First-principles data

tetragonal zircon bismuth vanadate
functional: DFT (r2SCAN)
optical dielectric constant: 5.34
lowest optical phonon frequency: 65 cm⁻¹
frequency of the highest optical mode at the Γ point (LO–TO splitting included): 928 cm⁻¹

RuSi2 (No. 64)
functional: DFT (r2SCAN)
optical dielectric constant: 17.90
lowest optical phonon frequency at Γ: 145 cm⁻¹
frequency of the highest optical mode at the Γ point (LO–TO splitting included): 475 cm⁻¹